Computed values

Q: What does r2SCAN+U give for Rb2FeF5 (P4/mmm, tetragonal)?
A: The largest atomic moment is 4.04 μB, the magnetisation is 0.00 T and the lead of parallel spins over the best other order is -51 meV per magnetic atom.
In the lab, Rb2FeF5 (Pnma) shows an ordered moment of 3.5 μB (for Fe, extrapolated to 0 K).

Task: estimate the r2SCAN meta-GGA result for ThPdSn (Pnma, orthorhombic).
Answer: volume 23.7 Å³/atom

Task: estimate the r2SCAN meta-GGA result for BaB2O4 (P212121, orthorhombic).
Answer: electronic permittivity by r2SCAN 2.69

Q: What does r2SCAN meta-GGA give for Zr6Ti7B16 (R-3m)?
A: The net moment is 0.00 μB/atom.

Q: What does r2SCAN meta-GGA give for KLaTcO4 (Cmcm, orthorhombic)?
A: The energy of formation is -2.44 eV/atom.

Task: estimate the r2SCAN meta-GGA result for Ca(BrO3)2 (Fdd2, orthorhombic).
Answer: net moment 0.00 μB/atom

Task: estimate the r2SCAN+rVV10 result for RbSb (Cmmm).
Answer: largest atomic moment 0.15 μB, magnetisation 0.00 T and size of the spin polarisation at Fermi level 0.0 %

Task: estimate the r2SCAN+D4 result for cubic NO2 (Im-3).
Answer: computed band gap 3.17 eV

Task: estimate the r2SCAN+rVV10 result for Rb3ScBr6 (Fm-3m, cubic).
Answer: volume 38.5 Å³/atom

Q: What does DFT (PBEsol) give for NiPt3 (I4/mmm, tetragonal)?
A: The computed band gap is 0.00 eV.

Task: estimate the r2SCAN meta-GGA result for HfCo3B (Pm-3m) (no spin).
Answer: energy of formation -0.29 eV/atom

Q: What does r2SCAN+rVV10 give for KCrVO6 (P-1, triclinic)?
A: The shear modulus is 18 GPa and the Young's modulus is 46 GPa.

Task: estimate the r2SCAN meta-GGA result for LiNi3C (Pm-3m, cubic) (remark: the magnetic order is undecided).
Answer: net moment 0.18 μB/atom

Task: estimate the r2SCAN+rVV10 result for NaZrO(AsO4) (C2/c, monoclinic).
Answer: shear modulus 41.1 GPa and Young's modulus 104 GPa

Task: estimate the r2SCAN+rVV10 result for Fr2CdSnPo4 (C2/c, monoclinic).
Answer: density 6.87 g/cm³ and energy above competing phases 21 meV/atom

Task: estimate the r2SCAN meta-GGA result for Rb2CrSnTe4 (I222, orthorhombic).
Answer: volume 36.9 Å³/atom

Q: What does r2SCAN meta-GGA give for α-BaZn2P2?
A: The energy of formation is -0.84 eV/atom.

Task: estimate the r2SCAN meta-GGA result for SrAc2Sc2O7 (I4/mmm, tetragonal).
Answer: energy of formation -3.65 eV/atom

Q: What does r2SCAN+U give for Sr5La2V2O11 (I4/mmm)?
A: The density is 5.52 g/cm³ and the energy above competing phases is 28 meV/atom.

Q: What does PBE against the same structure give for TaIrSi (F-43m, cubic) (compare: structure)?
A: The energy in PBE above the lower structure in its try's report is 87 meV per atom.

Q: What does r2SCAN meta-GGA give for Mn3AsTe2 (R-3m, rhombohedral)?
A: The largest atomic moment is 4.28 μB, the magnetisation is 0.36 T, the size of the spin polarisation at Fermi level is 76 % and the lead of parallel spins over the best other order is -55 meV per magnetic atom.

Q: What does r2SCAN+rVV10 give for Na2CaSe2 (Ima2, orthorhombic)?
A: The density is 3.13 g/cm³, the energy above competing phases is 123 meV/atom and the cohesive energy is 3.54 eV/atom.

Q: What does r2SCAN+U give for Li2Ni3RhO6 (C2/m, monoclinic)?
A: The density is 5.93 g/cm³ and the energy above competing phases is 19 meV/atom.

Q: What does HSE06 hybrid DFT give for AlB3O3N(BO3) (P-6, hexagonal)?
A: The computed band gap is 6.96 eV.

Q: What does r2SCAN meta-GGA give for K3PdH5 (P4/mbm, tetragonal)?
A: The energy of formation is -0.34 eV/atom.

Q: What does r2SCAN+U give for La3YFe4O12 (Pm, monoclinic)?
A: The volume is 12.0 Å³/atom.

Q: What does r2SCAN+rVV10 give for Cs2PbF6 (P63mc, hexagonal)?
A: The energy of formation is -2.69 eV/atom.

Task: estimate the r2SCAN meta-GGA result for KPdF3 (I4/mcm, tetragonal).
Answer: largest atomic moment 1.24 μB, magnetisation 0.00 T and lead of parallel spins over the best other order -316 meV per magnetic atom

Task: estimate the r2SCAN+U result for Co3MnO4 (R-3m, rhombohedral).
Answer: net moment 0.00 μB/atom

Task: estimate the r2SCAN+D4 result for YCl3 (P63/m, hexagonal).
Answer: net moment 0.00 μB/atom

Q: What does DFT (PBE) give for CaHg2 (Fd-3m)?
A: The volume is 26.4 Å³/atom.

Q: What does HSE06 hybrid DFT give for cubic perovskite CsCaF3?
A: The computed least direct gap is 9.12 eV, the density is 4.06 g/cm³ and the energy above competing phases is -10 meV/atom.